DFT results

Within PBEsol, a Mo atom occupying a Cu lattice site in delafossite CuLaO2 (No. 166) (sublattice concentration 1/8) is found to have a substitution energy E_sub of 3.23 eV. Within DD-PBE0, Sr3RaS4 (No. 65) is found to have a calculated maximum bandgap in the neighbourhood of the Fermi energy of 3.899 eV and a calculated gap between the highest occupied and lowest unoccupied levels of 3.899 eV. The neutral Si vacancy in Al3CoY3Si2 (No. 157) (cell size N_atoms = 27) was studied in r2SCAN, where its density of states N(E) averaged over approximately E_F ± 0.4 eV equals 0.398 states/eV per atom. Within TM, Sn2BaO3 (No. 52) is found to have a calculated maximum bandgap in the neighbourhood of the Fermi energy of 0.886 eV and a calculated gap between the highest occupied and lowest unoccupied levels of 0.886 eV. Within r2SCAN, a Mn atom occupying a Ru lattice site in Ru2SrO6 (No. 162) (sublattice concentration 1/6) (remark: doubtful: the moment doesn't fit the electron count, so bands are partly filled on this k-mesh) is found to have a net spin magnetic moment per cell of 0.786 Bohr magnetons and a maximum atom-resolved spin moment of 2.529 Bohr magnetons. Within HSE06, a (0 0 1)-oriented Ni4Co surface (No. 87) (5.2 Å thick) (remark: doubtful: the cells may be in different spin or electronic states, so their differences needn't come from the stated change) is found to have a magnetic moment of 1.15 μB/atom. Within PET-MAD-S 1.6 (machine-learned potential), Ga2In2Sc3N7 (No. 160) is found to have a compression modulus of 214 GPa. a (1 0 1)-oriented U2N2Te surface (No. 139) (7.3 Å thick) was studied in r2SCAN, where its vacuum work function equals 2.36 eV. Within PBEsol, BaSb2O6 (No. 162) is found to have a C44 of 34.63 GPa, a ν_H of 0.306, a polycrystalline longitudinal elastic wave velocity v_l of 5.164 km s⁻¹, a transverse elastic wave velocity in the polycrystal of 2.728 km s⁻¹ and a Debye temperature derived from elastic moduli of 362.2 K. Al2GaPSb2 (No. 1) was studied in HSE06, where its calculated maximum bandgap in the neighbourhood of the Fermi energy equals 0.857 eV and its calculated gap between the highest occupied and lowest unoccupied levels equals 0.857 eV. Within r2SCAN, the neutral La vacancy (site 1 of 2) in La8Si5As (No. 82) (cell size N_atoms = 28) is found to have a mean outward displacement of first-shell atoms from the defect site of 0.004 Å and a maximum host-atom displacement of 0.419 Å. Within MACE-MPA-0 (machine-learned potential), Cu2CaAsP (No. 156) is found to have a volume per atom of 18.7 Å^3/atom. Within r2SCAN, the neutral Ca vacancy (site 3 of 3) in InCa5 (No. 123) (Ca-rich limit, 24-atom supercell) is found to have an energy of formation of 1.25 eV. Within r2SCAN+rVV10, a neutral Ga antisite on the Mn site in Ga2MnTa (No. 123) (cell size N_atoms = 32) is found to have a density of states N(E) averaged over approximately E_F ± 0.4 eV of 0.393 states/eV per atom, a spin polarization near E_F of -18.69 %, a net spin magnetic moment per cell of 22.64 Bohr magnetons and a maximum atom-resolved spin moment of 3.565 Bohr magnetons. Within HSE06, Li2CdGeSe3Te (Cm) is found to have a volume per atom of 26.1 Å^3/atom. Cd2Zn2Pd4Pt3NiSc4 (No. 42) was studied in r2SCAN, where its average distance between Ni and its 12 nearest neighbours equals 2.826 Å. A neutral Pt vacancy in RuPtGa2 (P4/mmm) (32-atom cell, from the pure elements) was studied in LDA (remark: doubtful: it includes the strain energy of another functional's geometry), where its energy of formation equals 1.40 eV. ZrSnS2Se2 (Cm) was studied in r2SCAN, where its a-axis lattice constant equals 13.14 Å, its unit-cell parameter b equals 7.561 Å and its c-axis lattice parameter equals 7.509 Å. Ni6Pt2CoCu5 (No. 8) was studied in PBEsol (remark: doubtful: the cell and its end members may not have kept one structure), where its energy relative to the composition-weighted average of Cu5Co3Ni6 and Cu5Pt3Ni6 in their Cm forms equals 10.03 meV per atom. A neutral Cu vacancy in HfTiNi2Cu2Ga2 (P-4m2) (32-atom cell) was studied in r2SCAN+rVV10+SOC, where its density of states N(E) averaged over approximately E_F ± 0.4 eV equals 0.458 states/eV per atom. Within PET-MAD-S 1.6 (machine-learned potential), a Nb atom occupying a Ti lattice site in Al2Ta5TiC4 (No. 156) (sublattice concentration 1/4) is found to have a substitution energy E_sub of 0.44 eV. a (0 1 0)-oriented WHf3C4 surface (No. 12) (6.4 Å thick) was studied in HSE06, where its calculated VBM–CBM gap equals 0.00 eV. Within r2SCAN, Nb4Mn4Ru4Al3Ga (P-43m) is found to have a density of states N(E) averaged over approximately E_F ± 0.4 eV of 0.628 states/eV per atom, a spin polarization near E_F of -90.22 % and a maximum atom-resolved spin moment of 1.238 Bohr magnetons. CaYCuTe3 (P21/m) was studied in r2SCAN, where its formation enthalpy equals -1.35 eV/atom.